Simulation summary

Cl3Hf in P6_3/mcm, No. 193
functional: rev-vdW-DF2
energy relative to the P-31m structure: -50.52 meV/atom

Ga3InO6 in Cm, No. 8
functional: DFT (PBE)
formation energy: -1.76 eV per atom

MoS4W, nanosheet, lattice parameters set to WMoSe4 values
functional: DFT (PBE)
mean distance to the nearest neighbour: 2.443 Å
height between the outermost atoms: 3.051 Å
mean distance from the S site to its 3 nearest neighbours: 2.449 Å

HgPb3Te4 in R3m, No. 160
functional: DFT (PBE)
remark: without LO-TO splitting
highest zone-center phonon frequency: 132 cm⁻¹

Li2NbO6Ta in Amm2, No. 38, at p = 20 GPa
functional: DFT (PBEsol)
lowest optical phonon at the zone centre (negative if imaginary): -135.3 cm⁻¹
mean electronic relative permittivity: 3.856
long-wavelength refractive index (mean over directions): 1.964

O4SiSn in Fmmm, No. 69, at p = 6 GPa
functional: DFT (PBEsol)
calculated band gap: 2.67 eV

AlGaN2 in P3m1, No. 156, uniaxial strain ε = +2% along [0001]
functional: DFT (PBEsol)
static dielectric constant: 9.6

AlC2ScZn in P-4m2, No. 115
functional: DFT (PBE)
remark: doubtful
mean electron effective mass: 0.59 electron masses

FeNi in Fd-3m, No. 227
functional: RPBE
net magnetic moment: 1.65 μB per atom
experimental value: Fe0.5Ni0.5 (alloy, Fm-3m): saturation moment per atom 1.56 μB (single crystal, 300 K, disordered, volume magnetization)

PtTaTe4 in P2/m, No. 10
functional: DFT-LDA
density of states within about 0.2 eV of the Fermi level: 0.607 states/eV per atom

VHfS2Se2, sheet
functional: WC
net magnetic moment: 0.18 μB per atom

CdMn2Ni in P4/mmm, No. 123
functional: DFT (PBE)
net magnetic moment: 2.06 μB per atom

Mn2SeTe in P-6m2
functional: optB88-vdW
largest spin moment on one atom: 3.933 μB

Hf3TiO8 in Amm2, on the lattice of Hf3ZrO8
functional: r2SCAN meta-GGA
remark: doubtful
hole mass (harmonic mean over directions): 1.565 m_e

CuO6Si2Sn in C2/c, No. 15
functional: r2SCAN meta-GGA
mean electron effective mass: 3.60 electron masses

Fe3Mn in P4/mmm, No. 123, +1% biaxial strain parallel to (110)
functional: RPBE
net magnetic moment: 1.95 μB per atom